Calculations on Sr₃Mn₂NiO₉ (space group P-3m1) with DFT (r2SCAN) (remark: doubtful: the cell and its end members may not have kept one structure) yield an alloy formation enthalpy from the Pm-3m parent compounds SrNiO₃ and SrMnO₃ of 1.428 meV atom⁻¹.